First-principles data

## NiNa₂O₃ in C2/m, lattice fixed to that of Na₂PdO₃
CAM-B3LYP results
theoretical lowest direct bandgap: 5.395 eV

## Sn₂TiZrS₈ in C2/m
HSE results
theoretical lowest direct bandgap: 0.993 eV